Compound	Symmetry	System	Functional	Remark	Highest Γ-point phonon frequency [1/cm]
α-CdSO4	-	-	PET-OMAD-S (machine-learned potential)	without LO-TO splitting	1108
BiCuSeO	P4/nmm	at 5 GPa	DFT (LDA)	without LO-TO splitting	452
RuFe7	P-6m2	-	PET-OMat-S (machine-learned potential)	without LO-TO splitting	282
SnTi2GeO8	Cmm2	in the Hf2SnGeO8 lattice	DFT-PBEsol	without LO-TO splitting	688
TeSe3	P4/mmm	uniaxially strained by +1.6% along [001]	DFT (LDA)	without LO-TO splitting	175
hcp Ru	-	-	DFT-PBE	without LO-TO splitting	252
AlSe	C2/m	-	DFT (LDA)	without LO-TO splitting	456
WNb3Ti2N6	P3m1	-	SevenNet-l3i5 (machine-learned potential)	without LO-TO splitting	607